ScInN2 [P4/mmm], at 6 GPa
functional: PBEsol
remark: without LO-TO splitting
maximum zone-center phonon frequency (no LO-TO splitting): 532 cm-1

Sn2SiGeO8 [Imm2]
functional: r2SCAN
directionally averaged hole effective mass (harmonic mean): 1.393 m_0

Al2Ga3As3Sb2 [I-4m2]
functional: CHGNet 0.3.0+D3(BJ) (machine-learned potential)
atomic volume: 24.6 Å3/atom

HfS2, sheet
functional: PBEsol
ionisation energy: 6.40 eV

GaAlSb2 [P3m1]
functional: MS2
calculated energy band gap: 0.49 eV

Sr2SeSO2 [Cc], biaxially strained by +1% in the (001) plane
functional: HSE06@PBE
calculated energy band gap: 2.40 eV

WTaTi [Imma]
functional: MS2
remark: doubtful: it includes the strain energy of another functional's geometry
formation enthalpy: 0.02 eV atom⁻¹

germanium selenide (GeSe), isolated sheet, under an in-plane biaxial strain of +1.6%
functional: PBEsol
directionally averaged hole effective mass (harmonic mean): 0.171 m_0
elastic strain energy: 4.004 meV/atom
average in-plane stress (tensile positive): 1.022 N/m

Ga3InTeSe3 [P3m1], under 6 GPa
functional: PBE+D3(BJ)
a: 3.744 Å
c: 15.50 Å
theoretical density: 6.078 g/cm3
mean distance to the closest neighbouring atom: 2.482 Å
min. Te–1NN distance: 2.744 Å
longest Te–X distance (X = first-shell neighbor): 2.744 Å

InGa2P3 [Cmc21], +2% uniaxial strain along [100]
functional: PW91
directionally averaged hole effective mass (harmonic mean): 0.177 m_0
elastic strain energy: 3.068 meV/atom
uniaxial tensile stress (negative in compression): 2.106 GPa

ScLaTe3 [P3m1]
functional: PBE+D3(BJ)
lowest q = 0 optical phonon frequency ν_opt (minus sign if imaginary): 17.87 cm-1

Zr2ScC3 [I4/mmm], (110) biaxial strain, ε∥ = +4.5%, ε⊥ = 0
functional: PBE
electronic DOS in a window of about ±0.2 eV centered on the Fermi energy: 0.353 states/eV per atom